DFT results

- adsorbate-free Si(001)-(2×1), neutral Te atom on Si's site, 2.36 nm² cell: r²SCAN+rVV10 (remark: this method missed its lab check; a structure isn't fully relaxed; may include the trapping of the dopant's carrier) E<sub>seg</sub>(9→2), negative = favourable -1.41 eV, ΔE<sub>seg</sub> (L9 → L6), <0 favourable -0.35 eV